Task: estimate the r2SCAN molecular dynamics result for the recoil ejection of SiF3 from the surface of Si(111) surface capped with one H per outermost atom and then modified by adding HF at an areal density of 3.5 nm⁻² (4.498 eV center-of-mass recoil of SiF₃ along the outward normal, with its Si atom 0.93 Å below the highest atom and 1 Si-Si bond to the substrate, cell area 1.15 nm², T = 0 K, one trajectory).
Answer: atomic-sphere magnetic moment of the SiF₃ group at t = 16.3 fs 0.00 μB, atomic-sphere magnetic moment of the SiF₃ group at t = 35.8 fs 0.00 μB, atomic-sphere magnetic moment of the SiF₃ group at t = 58.3 fs 0.00 μB, atomic-sphere magnetic moment of the SiF₃ group at t = 91.3 fs 0.00 μB and atomic-sphere magnetic moment of the SiF₃ group at t = 151.3 fs 0.44 μB